We ran r2SCAN+U on Nd2CoGaO6 [R-3] (no spin) and found that its bulk modulus is 202 GPa.

When Ni6Co6BaB6 [R-3m, #166] is calculated with r2SCAN meta-GGA, the bulk modulus is 192 GPa.

When InCsSi2S6 [I4/mcm, #140] is calculated with r2SCAN+rVV10, the bulk modulus is 15 GPa.

When Co4Fe5Si3 [P3m1, #156] is calculated with r2SCAN meta-GGA, the bulk modulus is 244 GPa.

When SiO2 [I-42d] is calculated with r2SCAN meta-GGA, the bulk modulus is 26 GPa. As measured, SiO2 (amorphous) has a bulk modulus of 36 GPa.

We ran r2SCAN meta-GGA on PbZrAs2O8 [I-4, #82] and found that its bulk modulus is 152 GPa.

When TlHg2Sm2K [P4/mmm, #123] is calculated with r2SCAN meta-GGA, the bulk modulus is 36 GPa.

When Au2ZnO4 [P2_1/c, #14] is calculated with r2SCAN meta-GGA, the bulk modulus is 116 GPa.

We ran r2SCAN meta-GGA on InRbO2 [I-42d, #122] and found that its bulk modulus is 48 GPa.

When Al2NiMo2B2 [Cmmm, #65] is calculated with r2SCAN meta-GGA, the bulk modulus is 224 GPa.

When potassium tetrahydroborate (KBH4) [R3m, #160] (without spin polarization) is calculated with r2SCAN meta-GGA, the bulk modulus is 12 GPa.

When Ni4Ho3CaB16 [I4mm, #107] is calculated with DFT (PBEsol), the bulk modulus is 193 GPa.

When tetragonal zircon BVO [I4_1/amd, #141] is calculated with r2SCAN meta-GGA, the bulk modulus is 125 GPa. Experiment gives BiVO4 (C2/c) a bulk modulus of 150 GPa.

When lithium calcium silicate (Li2CaSiO4) [I-42m, #121] is calculated with r2SCAN meta-GGA, the bulk modulus is 103 GPa.

We ran DFT (PBEsol) on Co3PaB2 [P6/mmm, #191] and found that its bulk modulus is 262 GPa.

We ran r2SCAN meta-GGA on Nb4ErC5 [I4/m, #87] and found that its bulk modulus is 273 GPa.

We ran r2SCAN meta-GGA on AlNaSiS4 [I-4, #82] and found that its bulk modulus is 30 GPa.

When ZnLuAsO [R-3m, #166] is calculated with r2SCAN meta-GGA, the bulk modulus is 103 GPa.

When BeWB [I4_1md, #109] is calculated with DFT (PBEsol), the bulk modulus is 286 GPa.

When AlNb12Ge2Te [Fm-3, #202] is calculated with DFT (PBEsol), the bulk modulus is 183 GPa.

We ran r2SCAN meta-GGA on Na2TlLuO4 [P2/c] and found that its bulk modulus is 82 GPa.

We ran r2SCAN meta-GGA on La4O5Se [P-3m1, #164] and found that its bulk modulus is 110 GPa.

We ran r2SCAN meta-GGA on Cu2LaNaAs2 [Pnnm, #58] and found that its bulk modulus is 69 GPa.

We ran r2SCAN+rVV10 on MoCaBa2O6 [Fm-3m, #225] and found that its bulk modulus is 128 GPa.

When KNaN2O4 [P-1, #2] is calculated with DFT (PBEsol), the bulk modulus is 21 GPa.

We ran r2SCAN meta-GGA on AlRe2Ti [Fm-3m, #225] and found that its bulk modulus is 237 GPa.

We ran r2SCAN meta-GGA on ZrMg3N3F [Pm-3m, #221] and found that its bulk modulus is 178 GPa.

When RbAsSe2 [Cc, #9] is calculated with r2SCAN+rVV10, the bulk modulus is 15 GPa.

We ran r2SCAN meta-GGA on Ir2MgSc [Fm-3m, #225] and found that its bulk modulus is 169 GPa.

When c-zirconium dioxide is calculated with r2SCAN+rVV10, the bulk modulus is 262 GPa. When ZrO2 (cubic, Fm-3m) is measured, the bulk modulus is 239 GPa (film, nanostructure, nanocrystalline, 5-10 nm grains, stabilizer-free, derived from indentation, nanoindentation).

When IrMgSb [F-43m, #216] is calculated with r2SCAN meta-GGA, the bulk modulus is 122 GPa.

We ran r2SCAN meta-GGA on NaSr2AuO4 [P4/mmm] and found that its bulk modulus is 94 GPa.